Calculated properties

r²SCAN gives the (110) surface of MnPdAl2 (space group P4/mmm) (6.0 Å film) a magnetization M of 0.86 μB per atom. BLYP predicts that Mn2Pd3 (space group I4/mmm) (remark: not the ground state) has a magnetization M of 1.79 μB per atom. r²SCAN predicts that the (010) surface of Cu3O2F2 (space group P21/c) (9.0 Å film) (remark: doubtful: two programs disagree under PBEsol) has a magnetization M of 0.43 μB per atom. r2SCAN+rVV10 predicts that Fe3Ni (space group R-3m) has a magnetization M of 2.26 μB per atom. GGA-PBEsol gives the (0001) facet of Li2NiO2 (space group P-3m1) (slab thickness = 14.8 Å) a magnetization M of 0.40 μB per atom. WC gives the (110) facet of CrCo2Ge (space group Fm-3m) (slab thickness = 6.0 Å) a magnetization M of 0.58 μB per atom. vdW-DF-cx gives Ba2MnO4 (space group I4/mmm) (remark: not the ground state) a magnetization M of 0.43 μB per atom. r²SCAN gives CaCoPdGe2 (space group I-4m2) a magnetization M of 0.21 μB per atom. HSE gives the (11-20) surface of Pt2NiAg (space group R-3m) (8.2 Å film) a magnetization M of 0.51 μB per atom. GGA-PBEsol gives a (100) film of Fe2Pd3Ni (about 12 Å thick ({112} on the underlying tetragonal axes), with Co for the outermost Fe) a magnetization M of 1.20 μB per atom. GGA-PBEsol predicts that Ru5NiIr5Co (space group Imm2) has a magnetization M of 0.06 μB per atom. r2SCAN+rVV10 predicts that the (101) surface of Cu2CoBr4 (space group I-42m) (9.9 Å film) has a magnetization M of 0.43 μB per atom. LDA predicts that Ti5Zn4Al (space group P4/mmm) has a magnetization M of 0.00 μB per atom. r²SCAN predicts that the (10-11) facet of Co3Al4 (space group R-3m) (slab thickness = 10.2 Å) has a magnetization M of 0.18 μB per atom. GGA-PBEsol predicts that the (100) facet of xenotime-type HoAsO4 (slab thickness = 10.6 Å) has a magnetization M of 0.67 μB per atom. GGA-PBEsol predicts that the (10-10) facet of Fe3As (space group P63/mmc) (slab thickness = 8.7 Å) has a magnetization M of 1.67 μB per atom. HSE gives the (010) surface of Fe5Ni (space group C2/m) (10.9 Å film) (remark: not the ground state) a magnetization M of 2.56 μB per atom. SCAN+rVV10 predicts that YFeF6 (space group C2/m) has a magnetization M of 0.62 μB per atom. GGA-PBEsol gives a (100)-oriented film of KMnF3 (thickness of about 9 Å, with substitution of the outermost F by Br) a magnetization M of 1.00 μB per atom. HSE predicts that the (010) surface of ZnVO3 (space group Cmcm) (15.2 Å film) has a magnetization M of 0.20 μB per atom. HISS gives the (001) facet of TiMnO4 (space group P2/c) (slab thickness = 4.9 Å) (remark: not the ground state) a magnetization M of 0.50 μB per atom. GGA-PBEsol gives the (110) facet of CoPt3 (space group Pmmm) (slab thickness = 8.8 Å) a magnetization M of 0.73 μB per atom. r2SCAN+rVV10 predicts that MnTe2 (space group P-3m1) has a magnetization M of 1.04 μB per atom. r2SCAN+D3(BJ)-ATM predicts that Ba2LaRuS5O (space group I4mm) (remark: not the ground state) has a magnetization M of 0.29 μB per atom. LDA predicts that the (110) facet of MgVO3 (space group Cmcm) (slab thickness = 4.7 Å) has a magnetization M of 0.20 μB per atom. r²SCAN predicts that Pd7Ni5 (space group C2/m) has a magnetization M of 0.57 μB per atom. v2-sregTM predicts that RhCoNiAl3 (space group P3m1) has a magnetization M of 0.21 μB per atom. r2SCAN-L predicts that PdNiF2 (space group R-3m) has a magnetization M of 0.48 μB per atom. GGA-PBEsol predicts that the (10-10) facet of Fe2Rh3Cu (space group P-3m1) (slab thickness = 7.2 Å) (remark: doubtful: the cells may differ in a second way, such as a distortion that only some of them made, so their differences needn't come from the stated change) has a magnetization M of 1.19 μB per atom. r2SCAN+rVV10 gives CrIr3 (space group Pm-3m) a magnetization M of 0.34 μB per atom. r²SCAN gives the (001) facet of Co5Ni2 (space group C2/m) (slab thickness = 10.8 Å) a magnetization M of 1.55 μB per atom. r²SCAN predicts that the (11-20) facet of Co2AgAl4 (space group R3m) (slab thickness = 5.6 Å) has a magnetization M of 0.40 μB per atom.